Computed values

W4GaSe8 in F-43m by DFT-PBEsol -> D_calc 9.215 g/cm^3, mean nearest-neighbour distance 2.448 Å, lattice parameter a 10.12 Å, avg. NN distance at the W site (9 neighbors) 2.680 Å
RhCo in R-3m, +2.4% isotropic strain within the (11-20) plane by DFT-PBE -> out-of-plane strain normal to (11-20) -1.324 %
Ca6AuSiN2 in Fm-3m by DFT-r2SCAN -> ν (Hill average) 0.234, longitudinal acoustic velocity (polycrystalline average) 5.518 km/s, aggregate shear-wave velocity V_S 3.250 km/s, Debye characteristic temperature from elastic data 382.2 K
SnO, sheet, +1.2% uniaxial strain along a shortest lattice vector by DFT-PBE -> lowest optical-branch frequency at the BZ center (negative for an imaginary mode) 103.0 cm^-1
Ge2SbGaTe5 in P3m1 by rSCAN -> DOS within ~0.2 eV of E_F 0.248 states/eV per atom
Ba3SrTa2O9 in P-3m1, -1.6% isotropic strain within the (11-20) plane by DFT-r2SCAN -> conduction-band effective mass 0.71 m₀
Mg2Cl3Br in P3m1 by PBE+D3(BJ) -> conduction-band effective mass 0.36 m₀
Ga4Se3S in R3m, +1.6% isotropic strain within the (0001) plane by PBE+D3(BJ) -> lattice parameter a 3.788 Å, unit-cell edge length c 46.62 Å, D_calc 4.711 g/cm^3, mean nearest-neighbour distance 2.448 Å, shortest center-to-vertex distance in the Se coordination polyhedron 2.480 Å, maximum distance from Se to its first-shell neighbors 2.481 Å
GdRu4Ga8 in I4/mmm, -1.5% biaxial strain in the (001) plane by DFT-PBEsol -> out-of-plane strain normal to (001) 1.425 %
chromium(III) tantalate in Cmmm, -3% biaxial strain in (001), no Poisson relaxation by DFT-PBE -> lowest optical-branch frequency at the BZ center (negative for an imaginary mode) 59.41 cm^-1
CsCl-type TaMo by DFT-PBE -> calculated electronic band gap 0.00 eV
Si2CO6 in C222, at 2.5 GPa by DFT-PBEsol -> lattice parameter a 4.863 Å, b-axis lattice constant 8.098 Å, unit-cell edge length c 5.242 Å, D_calc 2.641 g/cm^3, mean nearest-neighbour distance 1.477 Å, shortest center-to-vertex distance in the Si coordination polyhedron 1.609 Å